First-principles data

splitting of adsorbed C2 into 2 adsorbed carbon atoms on the (321) surface of molybdenum by harmonic transition-state theory on r2SCAN+rVV10//rev-vdW-DF2 (remark: the same calculation in rev-vdW-DF2 missed its lab check on barriers) -> log10 of the forward rate coefficient in s⁻¹ at 200 °C -4.8, log10 of the forward rate coefficient in s⁻¹ at 300 °C -1.6, log10 of the forward rate coefficient in s⁻¹ at 400 °C 0.6, base-10 logarithm of the per-site reverse rate constant in s⁻¹ at 300 °C and unit coverages 1.1
the reaction CH3C(CH)CH2* → CH2C(CH)CH2* + H* on Al/Rh-terminated RhAl(110) by harmonic transition-state theory on r2SCAN+rVV10//rev-vdW-DF2 (remark: the same calculation in rev-vdW-DF2 missed its lab check on barriers) -> log10 of the forward rate coefficient in s⁻¹ at 200 °C 4.2, log10 of the forward rate coefficient in s⁻¹ at 300 °C 5.7, log10 of the forward rate coefficient in s⁻¹ at 400 °C 6.7, base-10 logarithm of the per-site reverse rate constant in s⁻¹ at 300 °C and unit coverages 8.3